| Compound | Symmetry | System | Theory | Surface energy [J/m^2] |
|---|---|---|---|---|
| (11-20)-oriented ScPo surface | P63/mmc, hexagonal | 6.0 Å thick film | GGA-PBEsol | 0.5 |